## KDy(SeO4)2 in P-3
r²SCAN shifted to the HSE06 gap results
n⊥c (λ = 589 nm): 1.64
refractive index at 589 nm for light polarized along c: 1.67

## C9H11Cu2N15 in P-1
r²SCAN+rVV10 shifted to the HSE06 gap results
refractive index at 589 nm for light polarized at 45° to b: 1.67
RI at 589 nm (46° from the c axis): 1.89
refractive index at 589 nm for light polarized at 46° to b: 2.04

## C6H14F4HfN2O2 in No. 15
r²SCAN+rVV10 shifted to the HSE06 gap results
index of refraction at 20° to the a-axis for a wavelength of 589 nm: 1.55
refractive index at 589 nm for light polarized along b: 1.57
RI at 589 nm (30° from the c axis): 1.63

## Rb2MgHf2O6 in R-3
r²SCAN shifted to the HSE06 gap results
n⊥c (λ = 589 nm): 1.85
refractive index at 589 nm for light polarized along c: 1.76

## KAsH2 in No. 59
r²SCAN shifted to the HSE06 gap results
refractive index na at 589 nm: 1.87
refractive index at 589 nm for light polarized along b: 2.08
refractive index at 589 nm for light polarized along c: 1.95

## C12H24N2O2 in P21/c
r²SCAN+rVV10 shifted to the HSE06 gap results
index of refraction at 20° to the a-axis for a wavelength of 589 nm: 1.61
RI at 589 nm (30° from the c axis): 1.62
refractive index at 589 nm for light polarized along b: 1.64

## C6H18Cl2N2O2Zn in No. 4
r²SCAN+rVV10 shifted to the HSE06 gap results
refractive index at 589 nm for light polarized along b: 1.57
refractive index at 589 nm nearly normal to the bc plane: 1.57
RI at 589 nm (8° from the c axis): 1.60

## UGeTe4 in No. 36
r²SCAN+rVV10 shifted to the HSE06 gap results
refractive index na at 589 nm: 3.89
refractive index at 589 nm for light polarized along b: 3.69
refractive index at 589 nm for light polarized along c: 4.57

## K2PbCdCl6 in No. 99
r²SCAN shifted to the HSE06 gap + SOC results
n⊥c (λ = 589 nm): 1.86
refractive index at 589 nm for light polarized along c: 1.93

## C13HF9N2 in No. 2
r²SCAN+rVV10 shifted to the HSE06 gap results
index of refraction at 15° to the a-axis for a wavelength of 589 nm: 1.52
RI at 589 nm (30° from the c axis): 1.93
refractive index at 589 nm for light polarized at 11° to b: 2.05

## C12H17MnN3 in P-1
r²SCAN+rVV10 shifted to the HSE06 gap results
refractive index at 589 nm for light polarized at 42° to b: 1.64
RI at 589 nm (47° from the c axis): 1.75
index of refraction at 14° to the a-axis for a wavelength of 589 nm: 1.75

## Fe(C3H6O)2(SCN)2 in No. 2
r²SCAN+rVV10 shifted to the HSE06 gap results
refractive index at 589 nm for light polarized at 32° to b: 1.58
RI at 589 nm (18° from the c axis): 1.65
index of refraction at 13° to the a-axis for a wavelength of 589 nm: 1.99

## Ba3Pb2(BO3)3Cl in No. 20
r²SCAN shifted to the HSE06 gap results
refractive index na at 589 nm: 1.94
refractive index at 589 nm for light polarized along b: 1.94
refractive index at 589 nm for light polarized along c: 1.93

## C22H28MnN6O10S2 in P-1
r²SCAN+rVV10 shifted to the HSE06 gap results
index of refraction at 39° to the a-axis for a wavelength of 589 nm: 1.53
refractive index at 589 nm for light polarized at 28° to b: 1.80
index of refraction at 51° to the a-axis for a wavelength of 589 nm: 1.91

## C9H3FMn2O6 in No. 15
r²SCAN+rVV10 shifted to the HSE06 gap results
index of refraction at 13° to the a-axis for a wavelength of 589 nm: 1.57
refractive index at 589 nm for light polarized along b: 1.87
RI at 589 nm (38° from the c axis): 1.89

## C4H4CdN4O6 in No. 14
r²SCAN+rVV10 shifted to the HSE06 gap results
refractive index at 589 nm for light polarized along b: 1.66
refractive index at 589 nm for light polarized along c: 1.74
n(589 nm) for E ⊥ bc: 1.81

## LaH2I in P-3m1
r²SCAN+rVV10 shifted to the HSE06 gap results
n⊥c (λ = 589 nm): 2.43
refractive index at 589 nm for light polarized along c: 2.39

## Zn2SnS4 in No. 121
r²SCAN shifted to the HSE06 gap results
n⊥c (λ = 589 nm): 2.51
refractive index at 589 nm for light polarized along c: 2.50

## C8H16Cu4I4S4 in No. 85
r²SCAN+rVV10 shifted to the HSE06 gap results
n⊥c (λ = 589 nm): 2.14
refractive index at 589 nm for light polarized along c: 2.04

## C24H8O6 in No. 14
r²SCAN+rVV10 shifted to the HSE06 gap results
refractive index at 589 nm for light polarized along b: 2.26
RI at 589 nm (28° from the c axis): 2.25
index of refraction at 23° to the a-axis for a wavelength of 589 nm: 1.53

## Cs2K2OsO4 in C2/m
r²SCAN shifted to the HSE06 gap results
index of refraction at 19° to the a-axis for a wavelength of 589 nm: 1.85
refractive index at 589 nm for light polarized along b: 2.06
RI at 589 nm (32° from the c axis): 2.23

## CIPS (copper indium phosphorus sulfide) in No. 9
r²SCAN+rVV10 shifted to the HSE06 gap results
refractive index along c* at a wavelength of 589 nm: 2.40
refractive index at 589 nm for light polarized along b: 2.83
refractive index na at 589 nm: 2.84

## Tl2UO4 in I4/mmm
r²SCAN shifted to the HSE06 gap + SOC results
n⊥c (λ = 589 nm): 2.26
refractive index at 589 nm for light polarized along c: 2.34

## CsDyZnSe3 in No. 63
r²SCAN+rVV10 shifted to the HSE06 gap results
refractive index na at 589 nm: 2.47
refractive index at 589 nm for light polarized along b: 2.33
refractive index at 589 nm for light polarized along c: 2.48

## CsNaCdSe2 in No. 119
r²SCAN+rVV10 shifted to the HSE06 gap results
n⊥c (λ = 589 nm): 2.40
refractive index at 589 nm for light polarized along c: 2.42

## Ca2FeSbO6 in P21/m
r²SCAN+U shifted to the HSE06 gap results
index of refraction at 31° to the a-axis for a wavelength of 589 nm: 2.04
RI at 589 nm (31° from the c axis): 2.05
refractive index at 589 nm for light polarized along b: 2.12

## Li6Zr2O7 in No. 15
r²SCAN shifted to the HSE06 gap results
refractive index at 589 nm nearly normal to the bc plane: 1.84
refractive index at 589 nm for light polarized along b: 1.86
RI at 589 nm (3° from the c axis): 1.87

## distrontium diphosphate in No. 12
r²SCAN shifted to the HSE06 gap results
RI at 589 nm (14° from the c axis): 1.59
index of refraction at 24° to the a-axis for a wavelength of 589 nm: 1.61
refractive index at 589 nm for light polarized along b: 1.61

## K2MgPt2O6 in No. 12
r²SCAN shifted to the HSE06 gap results
refractive index along c* at a wavelength of 589 nm: 1.96
refractive index na at 589 nm: 2.24
refractive index at 589 nm for light polarized along b: 2.25

## beta-sodium vanadium trioxide in No. 62
r²SCAN shifted to the HSE06 gap results
refractive index na at 589 nm: 1.96
refractive index at 589 nm for light polarized along b: 1.89
refractive index at 589 nm for light polarized along c: 2.02
measured: refractive index = 1.78 (β, metamunirite, at 589 nm, least principal value)

## CuSeO3 in P21/m
r²SCAN+rVV10 shifted to the HSE06 gap results
refractive index at 589 nm nearly normal to the bc plane: 1.96
RI at 589 nm (5° from the c axis): 1.97
refractive index at 589 nm for light polarized along b: 2.05

## LiLa4AlO8 in No. 65
r²SCAN shifted to the HSE06 gap results
refractive index na at 589 nm: 2.07
refractive index at 589 nm for light polarized along b: 2.15
refractive index at 589 nm for light polarized along c: 2.07